Crystal, Symmetry, Functional, Result
V2P3O10, P2_1/m, r2SCAN+U, "hole effective mass along the b axis 3.2 mₑ; m*h,a 7.0 mₑ"
K2Ta3Cl9, C2/m, r2SCAN+rVV10, hole mass 13° off the bc-plane normal 5.0 mₑ; hole effective mass along the b axis 5.9 mₑ; hole effective mass mh* at 13° from [001] 18 mₑ
RhRuF6, P312, r2SCAN, mh (∥ ab) 8.2 mₑ; hole effective mass along the c axis 3.7 mₑ
C10H24Cl2GeP2, C2/c, r2SCAN+rVV10, hole mass 19° off the ab-plane normal 19 mₑ; hole effective mass along the b axis 33 mₑ; m* of holes at 19° from the a-axis 36 mₑ
NaSbI4, C2/m, r2SCAN+rVV10, hole effective mass along the b axis 1.2 mₑ; hole mass 16° off the bc-plane normal 1.6 mₑ; hole effective mass mh* at 16° from [001] 2.3 mₑ
TmYAg2Te4, Cmm2, r2SCAN+rVV10, "hole effective mass along the c axis 0.36 mₑ; hole effective mass along the b axis 0.48 mₑ; m*h,a 0.48 mₑ"
TmZn3P3, P63/mmc, r2SCAN, mh (∥ ab) 0.36 mₑ; hole effective mass along the c axis 0.79 mₑ
BaSr2CuF8, P-1, r2SCAN, "m*h,a 8.2 mₑ"
BaNbF6, R-3m, r2SCAN, mh (∥ ab) 19 mₑ; hole effective mass along the c axis 32 mₑ
inverse spinel cobalt orthotitanate, Imma, r2SCAN+U, "m*h,a 1.0 mₑ; hole effective mass along the c axis 1.2 mₑ; hole effective mass along the b axis 1.2 mₑ"
BaAuSbSe3, P2_1/m, r2SCAN+rVV10, "hole effective mass along the b axis 0.40 mₑ; m*h,a 3.2 mₑ"
Pm6ZnSi2S14, P3, r2SCAN, mh (∥ ab) 3.5 mₑ; hole effective mass along the c axis 2.4 mₑ
Ba3YAl2O8, P2/c, r2SCAN, hole effective mass mh* at 13° from [001] 3.0 mₑ; hole mass 13° off the bc-plane normal 4.4 mₑ; hole effective mass along the b axis 5.5 mₑ
C10H16Cl5Cu3N4Se2, C2/c, r2SCAN+rVV10, hole mass mh at 16 degrees from [101] 1.3 mₑ; hole mass mh at 8 degrees from [10−1] 3.2 mₑ
Li2AlBS4, I-4, r2SCAN, mh (∥ ab) 1.2 mₑ; hole effective mass along the c axis 0.91 mₑ
NaCr2MoF8, C2/m, r2SCAN+U, hole mass mh at 17 degrees from [10−1] 17 mₑ; hole effective mass along the b axis 39 mₑ
CaCd2Br6, C2/m, r2SCAN+rVV10, hole mass mh at 24 degrees from [10−1] 1.1 mₑ; hole mass mh at 17 degrees from [101] 2.1 mₑ; hole effective mass along the b axis 2.5 mₑ
C10H10F2O4S2, P-1, r2SCAN+rVV10, m* of holes at 2° from the a-axis 5.5 mₑ
Ni5FeO4(BO3)2, Pmc2_1, r2SCAN+U, "hole effective mass along the c axis 0.92 mₑ; m*h,a 7.0 mₑ"
chromium disulfide, R3m, r2SCAN+rVV10, mh (∥ ab) 4.3 mₑ; hole effective mass along the c axis 4.3 mₑ
Mn3Cr(PO4)4, Pm, r2SCAN+U, hole effective mass along the b axis 0.84 mₑ
Mg2FeTaO6, R3, r2SCAN+U, mh (∥ ab) 3.7 mₑ; hole effective mass along the c axis 7.3 mₑ
Mg3MnH7, P63/mmc, r2SCAN, mh (∥ ab) 5.0 mₑ; hole effective mass along the c axis 8.7 mₑ
AgNbO3, Cmcm, r2SCAN, "hole effective mass along the c axis 1.4 mₑ; hole effective mass along the b axis 1.7 mₑ; m*h,a 2.4 mₑ"
Ba3CaOs2O9, P-3m1, r2SCAN, mh (∥ ab) 2.0 mₑ; hole effective mass along the c axis 4.6 mₑ
orthorhombic yttrium cobaltite, -, r2SCAN+U, "m*h,a 5.0 mₑ; hole effective mass along the b axis 5.7 mₑ; hole effective mass along the c axis 9.0 mₑ"
BaPdWO6, P312, r2SCAN, mh (∥ ab) 1.4 mₑ; hole effective mass along the c axis 3.4 mₑ
Magnéli phase Ti7O13, -, r2SCAN+U, hole effective mass along the b axis 1.3 mₑ; hole mass 3° off the bc-plane normal 25 mₑ
CuAuAl2O4, P-6m2, r2SCAN, mh (∥ ab) 0.58 mₑ; hole effective mass along the c axis 7.4 mₑ
CsGeVCl6, P312, r2SCAN+U+rVV10, mh (∥ ab) 2.3 mₑ
tungsten hexachloride, R-3, r2SCAN+rVV10, mh (∥ ab) 3.3 mₑ; hole effective mass along the c axis 5.9 mₑ
Cs2HgF6, P6_3mc, r2SCAN, mh (∥ ab) 23 mₑ